Formula & Symmetry & System & Method & Remark & Result & experimental value \\
\hline
tetragonal VBaO$_2$S & #123 & - & CHGNet 0.3.0 (machine-learned potential) & - & modulus of rigidity (Hill average) 44.06 GPa; modulus of elasticity (Hill average) 113.4 GPa; elastic stiffness c11 199.9 GPa; elastic stiffness c12 145.2 GPa; elastic stiffness c13 25.58 GPa; elastic stiffness c33 106.0 GPa & - \\
rhombohedral HfBi$_2$NiO$_6$ & #146 & - & MACE-MPA-0 (machine-learned potential) & - & modulus of rigidity (Hill average) 48.98 GPa; modulus of elasticity (Hill average) 127.9 GPa; elastic stiffness c11 204.0 GPa; elastic stiffness c12 113.7 GPa; elastic stiffness c13 58.27 GPa; elastic stiffness c33 149.3 GPa & - \\
orthorhombic Al$_5$B$_2$P$_7$ & #44 & -1.5% biaxial strain in the (001) plane & DFT-PBEsol & - & maximum distance from B to its first-shell neighbors 2.093 Å; lattice strain Δd/d$_0$ of the (001) planes 1.227 % & - \\
trigonal ordered Cd$_{0.125}$Zn$_{0.875}$S & #156 & +3.6% shear strain between [0001] and [1-100] & Stillinger-Weber (force field) & - & energy relative to the unstrained structure 1.999 meV atom⁻¹; shearing stress 0.888 GPa & - \\
tetragonal Zr$_2$HfN$_3$ & #139 & - & MACE-MPA-0 (machine-learned potential) & - & modulus of rigidity (Hill average) 127.6 GPa; modulus of elasticity (Hill average) 328.7 GPa; elastic stiffness c11 422.9 GPa; elastic stiffness c12 213.7 GPa; elastic stiffness c13 143.7 GPa; elastic stiffness c33 478.3 GPa & - \\
rhombohedral MnO & #166 & -1.5% biaxial strain in the (0001) plane, other dimensions held & DFT-r2SCAN & - & total magnetic moment per atom 0.0 μ_B/atom & - \\
cubic SbRb$_3$ & - & - & DFT (LDA) & doubtful: the gap is so narrow that the bands may be inverted & electron effective mass m* 0.08 mₑ & - \\
V2GeO4F2 & Pnma & -2% biaxial strain in the (100) plane & DFT-HSE06 & - & largest local magnetic moment (spin contribution) 1.527 μB & - \\
rhombohedral B6 Dy1 Ni12 & R$\bar{3}$m, rhombohedral & - & DFT-PBE & - & cell volume per atom 10 Å3/atom & - \\
rocksalt PbSe & - & -1% uniaxial strain along [111] & DFT (LDA) & - & calculated band gap E$_g$ 0.0 eV & unstrained PbSe (cubic, Fm-3m): band gap 0.28 eV \\
tetragonal NbP & #109 & +1% biaxial strain in the (001) plane & DFT-PBE & - & cell parameter a 3.375 Å; length of lattice vector c 11.32 Å; density 6.382 g cm⁻³; mean nearest-neighbor separation 2.545 Å; smallest first-neighbour distance of phosphorus 2.545 Å; maximum distance from P to its first-shell neighbors 2.560 Å & unstrained NbP (NbP type, room-temperature phase, I41md): a = 3.325, c = 11.38 Å; unstrained NbP (tetragonal, I41md): density 6.5 g/cm³ (298 K) \\
cubic perovskite AlLaO$_3$ & - & - & HSE06@PBE & - & calculated band gap E$_g$ 5.2 eV & AlLaO3 (perovskite): band gap 5.6 eV (d-state bandgap) \\
rhombohedral BiNaO$_3$ & #161 & - & DFT-PBEsol & - & heat of formation -1.2 eV per atom & - \\
AgLi & Pm-3m & on the lattice of AgMg & DFT-PBEsol & without LO-TO splitting & ω$_{max}$(Γ) 266 1/cm & - \\
trigonal Ge$_2$Sc$_2$Te$_5$ & #156 & - & rev-vdW-DF2 & - & heat of formation -0.7 eV per atom & - \\
YGaInN3 & Cm & - & PET-OMAD-S (machine-learned potential) & - & lowest zone-center optical phonon frequency (negative if imaginary) 105.4 1/cm & - \\